Simulation summary

At the r2SCAN level, SnGa2MgAs4 (No. 121) shows a hole conductivity effective mass (directional harmonic mean) of 0.146 m_e, a Voigt–Reuss–Hill shear modulus of 33.52 GPa, a VRH-averaged elastic modulus E of 85.25 GPa, an elastic modulus C11 of 90.81 GPa, an elastic modulus C12 of 47.01 GPa and an elastic modulus C13 of 47.12 GPa.